Calculated properties

individual nickel atom adsorbed on the (111) surface of gold under an equibiaxial compressive strain of 1.5% by r2SCAN+rVV10 -> distance to the nearest Au atom (at the easiest hop's saddle) 2.44 Å, height above the clean surface's outermost atom (at the easiest hop's saddle) 1.77 Å, Bader charge (at the easiest hop's saddle) 0.41 e, magnitude of its Hirshfeld spin moment (at the easiest hop's saddle) 1.14 μB